{"compound": "BaPdF5", "space_group": "Immm", "method": "DFT-PBEsol", "density of states N(E) averaged over approximately EF ± 0.2 eV [states/eV per atom]": 0.085}
{"compound": "Pt3NiTe4", "space_group": "Fmmm, No. 69", "method": "OFR2", "density of states N(E) averaged over approximately EF ± 0.2 eV [states/eV per atom]": 0.189}
{"compound": "W2Zr3", "space_group": "I4/mmm, No. 139", "system": "using the Ta3W2 cell parameters", "method": "BLYP", "density of states N(E) averaged over approximately EF ± 0.2 eV [states/eV per atom]": 1.464}
{"compound": "VAgS2", "space_group": "P63/mmc, No. 194", "method": "DFT (LDA)", "density of states N(E) averaged over approximately EF ± 0.2 eV [states/eV per atom]": 0.467}
{"compound": "Al2B2NAs3", "space_group": "Amm2, No. 38", "system": "using the Ga2B2NAs3 cell parameters", "method": "vdW-DF3-opt1", "density of states N(E) averaged over approximately EF ± 0.2 eV [states/eV per atom]": 0.138}
{"compound": "GaHfZr2N4", "space_group": "P2/m", "method": "DFT-r2SCAN", "density of states N(E) averaged over approximately EF ± 0.2 eV [states/eV per atom]": 0.301, "VRH shear modulus G [GPa]": 124.4, "modulus of elasticity (Hill average) [GPa]": 319.5, "Poisson's ratio (Voigt–Reuss–Hill average)": 0.284, "speed of sound (longitudinal, polycrystalline) [km/s]": 6.828, "vt (polycrystal) [km/s]": 3.750}
{"compound": "WGe2", "space_group": "I4/mmm, No. 139", "system": "+2.4% equibiaxial strain in (110)", "method": "DFT-HSE06", "density of states N(E) averaged over approximately EF ± 0.2 eV [states/eV per atom]": 0.148, "ΔE vs. the undeformed cell [meV/atom]": 25.05, "mean biaxial stress (tension positive) [GPa]": 10.49}
{"compound": "NiHf3C", "space_group": "Cmcm, No. 63", "method": "WC", "density of states N(E) averaged over approximately EF ± 0.2 eV [states/eV per atom]": 0.645}
{"compound": "MoRu3", "space_group": "Pmm2", "system": "+1% uniaxial strain along [010]", "method": "DFT-r2SCAN", "density of states N(E) averaged over approximately EF ± 0.2 eV [states/eV per atom]": 0.889, "mean Fermi velocity ⟨vF⟩ [10⁵ m/s]": 4.706, "ΔE vs. the undeformed cell [meV/atom]": 2.156, "axial stress under uniaxial loading (tensile positive) [GPa]": 5.106}
{"compound": "Rh3Zr2Y2", "space_group": "R-3m, No. 166", "method": "rMS-RPBEl", "density of states N(E) averaged over approximately EF ± 0.2 eV [states/eV per atom]": 0.604}
{"compound": "BiSnGa", "space_group": "I4mm, No. 107", "system": "+0.5% equibiaxial strain in (100)", "method": "mBEEF", "density of states N(E) averaged over approximately EF ± 0.2 eV [states/eV per atom]": 0.490, "mean Fermi velocity ⟨vF⟩ [10⁵ m/s]": 11.22}
{"compound": "Ti4CrN4", "space_group": "I4/m", "method": "DFT-r2SCAN", "density of states N(E) averaged over approximately EF ± 0.2 eV [states/eV per atom]": 0.396, "spin polarisation of the electronic states near the Fermi level [%]": -20.87, "VRH shear modulus G [GPa]": 153.3, "modulus of elasticity (Hill average) [GPa]": 371.5, "C11 [GPa]": 401.9, "C12 [GPa]": 107.3}